DFT results

[scalar-relativistic r2SCAN] free pair of neutral calcium and rhenium atoms, lowest electronic state found, classical scattering by the repulsive part of the potential, by centre-of-mass energy (remark: not checked against measurements): momentum-transfer cross section (at 100 eV) = 4.14 Å², momentum-transfer cross section (at 300 eV) = 2.63 Å², momentum-transfer cross section (at 1000 eV) = 1.47 Å², momentum-transfer cross section (at 3000 eV) = 0.771 Å²
[RPBE] Σ3 (77-2)/(1 1 10) [1-10] asymmetric tilt GB in bcc W (remark: not checked against measurements): work of separation = 5.27 J/m²